Calculated properties

We ran DFT-PBE on Hf2Zr2Si3Ge (space group No. 6) ((001)-plane biaxial strain: +2.4%) and found that its average DOS within approximately ±0.2 eV of the Fermi level is 0.277 states/eV per atom.
We ran DFT-r2SCAN on TaSnS2Se2 (space group No. 156) and found that its average DOS within approximately ±0.2 eV of the Fermi level is 0.330 states/eV per atom.
We ran WC on TiCu (space group No. 187) ((0001)-plane biaxial strain: -2.4%) and found that its average DOS within approximately ±0.2 eV of the Fermi level is 0.940 states/eV per atom and its average Fermi velocity is 3.266 10⁵ m/s.
When PtCu3 (space group Pm-3m) is calculated with SCAN, the average DOS within approximately ±0.2 eV of the Fermi level is 0.444 states/eV per atom.
We ran DFT-PBE on NbW (space group No. 65) (-1.5% [010] uniaxial strain) and found that its average DOS within approximately ±0.2 eV of the Fermi level is 0.648 states/eV per atom, its average Fermi velocity is 7.280 10⁵ m/s, its elastic strain energy is 2.084 meV/atom and its applied uniaxial stress (σ > 0 for tension) is -2.795 GPa.
We ran DFT-PBEsol on CoCu3 (space group No. 12) and found that its average DOS within approximately ±0.2 eV of the Fermi level is 0.816 states/eV per atom, its average Fermi velocity is 3.015 10⁵ m/s, its electron spin polarization in an energy window around E_F is -55.85 % and its largest single-site spin moment (m_max) is 1.378 Bohr magnetons.
When TiS2 (titanium disulfide) (space group No. 164) is calculated with DFT (LDA), the average DOS within approximately ±0.2 eV of the Fermi level is 0.215 states/eV per atom, the average Fermi velocity is 3.909 10⁵ m/s, the energy difference ΔE with respect to the Fd-3m phase is -24.99 meV/atom, the Hill-averaged shear modulus G_H is 38.17 GPa, the Young's modulus (Voigt–Reuss–Hill average) is 92.15 GPa and the Poisson's ratio (Hill) is 0.207.
When WTiO4 (space group No. 65) is calculated with DFT-PBE, the average DOS within approximately ±0.2 eV of the Fermi level is 0.588 states/eV per atom.